Q: What does GGA-PBEsol give for ruthenium-site antimony (Sb(Ru)) in ruthenium(IV) oxide (space group I41/amd) (10% Sb doping)?
A: The lattice constant a is 3.834 Å, the lattice constant c is 9.805 Å, the mean distance from the doped site to its 6 nearest neighbours is 2.046 Å and the change in volume per atom is 1.466 %.

Task: estimate the HSE result for germanium-site aluminum (Al(Ge)) in a sheet of germanium monoselenide (12.5% Al doping) (remark: doubtful).
Answer: work function 3.49 eV